{"formula": "hafnon (hafnium silicate)", "case": "Ni_Hf, charge -1, spin 3/2, about Cs symmetry, nucleus: Ni with 6 O at 1.99 to 2.13 Å, part of the defect and with the most spin", "xc": "DD-PBE0 on HSE06 geometries", "remark": "not checked against measurements", "nickel-61 quadrupolar coupling constant CQ [MHz]": -65.3}
{"formula": "cubic diamond (carbon)", "case": "Ni_C, charge 0, spin 1, about C3v symmetry, nucleus: Ni with 4 C at 1.76 to 1.77 Å, part of the defect and with the most spin", "xc": "PBEsol on HSE06 geometries", "remark": "not checked against measurements", "nickel-61 quadrupolar coupling constant CQ [MHz]": 74.9}